First-principles data

DFT-r2SCAN predicts that cubic Zn<sub>4</sub>O(BO<sub>3</sub>)<sub>2</sub> (F4<sub>1</sub>32) has a shear modulus G of 30 GPa and an E-modulus of 83 GPa.
DFT-r2SCAN gives tetragonal KCo<sub>2</sub>S<sub>2</sub> (I4/mmm) a shear modulus G of 30 GPa and an E-modulus of 77 GPa.
DFT-r2SCAN gives MnSc5Nb6O24 (P-1) a shear modulus G of 70 GPa and an E-modulus of 185 GPa.
r2SCAN+rVV10 predicts that Sr2Mg3Se5 (C2/m) has a shear modulus G of 33 GPa and an E-modulus of 83 GPa.
r2SCAN+U predicts that triclinic ordered CsFeSn<sub>0.125</sub>Ge<sub>1.875</sub>O<sub>6</sub> (P1) has a shear modulus G of 17 GPa and an E-modulus of 44 GPa.
DFT-PBEsol gives tetragonal CaN<sub>4</sub> (I4<sub>1</sub>/amd) a shear modulus G of 15 GPa and an E-modulus of 39 GPa.
DFT-r2SCAN predicts that tetragonal Ca<sub>2</sub>MgSi<sub>2</sub> (P4/mbm) has a shear modulus G of 37 GPa and an E-modulus of 90 GPa.
DFT-r2SCAN predicts that monoclinic KCuU<sub>2</sub>V<sub>2</sub>O<sub>12</sub> (Pc) has a shear modulus G of 13 GPa and an E-modulus of 36 GPa.
DFT-r2SCAN predicts that monoclinic Th2BaN3 (C2/m) has a shear modulus G of 59 GPa and an E-modulus of 153 GPa.
DFT-r2SCAN gives monoclinic tungsten(VI) oxide (WO<sub>3</sub>) (P2<sub>1</sub>/c) a shear modulus G of 48 GPa and an E-modulus of 108 GPa.
DFT-r2SCAN predicts that orthorhombic Fe<sub>3</sub>NiAl<sub>4</sub> (Pmma) has a shear modulus G of 98 GPa and an E-modulus of 242 GPa.
r2SCAN+rVV10 gives orthorhombic SrGeOSe<sub>2</sub> (P2<sub>1</sub>2<sub>1</sub>2<sub>1</sub>) a shear modulus G of 13 GPa and an E-modulus of 35 GPa.
r2SCAN+rVV10 predicts that triclinic CaFe<sub>4</sub>(AsO<sub>4</sub>)<sub>2</sub>(SO<sub>4</sub>)<sub>4</sub> (P1) has a shear modulus G of 36 GPa and an E-modulus of 89 GPa.
r2SCAN+rVV10 gives Cs2LiInBi2 (P-4m2) a shear modulus G of 10 GPa and an E-modulus of 25 GPa.
r2SCAN+rVV10 predicts that monoclinic CsGe<sub>3</sub>P<sub>3</sub> (C2/m) has a shear modulus G of 17 GPa and an E-modulus of 43 GPa.
DFT-r2SCAN gives cubic Ca<sub>15</sub>OsO<sub>16</sub> (Im-3m) a shear modulus G of 80 GPa and an E-modulus of 198 GPa.
r2SCAN+rVV10 gives tetragonal Zr<sub>8</sub>TiNbZn<sub>2</sub>Sb<sub>4</sub> (I-42m) a shear modulus G of 66 GPa and an E-modulus of 169 GPa.
DFT-r2SCAN gives orthorhombic CeNiGa (Pnma) a shear modulus G of 31 GPa and an E-modulus of 80 GPa.
DFT-PBEsol gives RaAcS2 (R-3m) a shear modulus G of 31 GPa and an E-modulus of 80 GPa.
DFT-r2SCAN gives hexagonal CuAuGa (P-62m) a shear modulus G of 23 GPa and an E-modulus of 64 GPa.
r2SCAN+rVV10 predicts that monoclinic CsSc<sub>12</sub>Si<sub>2</sub>Te<sub>12</sub> (P2/m) has a shear modulus G of 35 GPa and an E-modulus of 86 GPa.
DFT-r2SCAN predicts that tetragonal Zr<sub>2</sub>Ag<sub>2</sub>Al (P4mm) has a shear modulus G of 37 GPa and an E-modulus of 100 GPa.
r2SCAN+D4 predicts that trigonal Y<sub>6</sub>GeTe<sub>5</sub> (P-3m1) has a shear modulus G of 33 GPa and an E-modulus of 84 GPa.
r2SCAN+U predicts that orthorhombic CaMn<sub>2</sub>O<sub>4</sub> (Fdd2) has a shear modulus G of 50 GPa and an E-modulus of 129 GPa.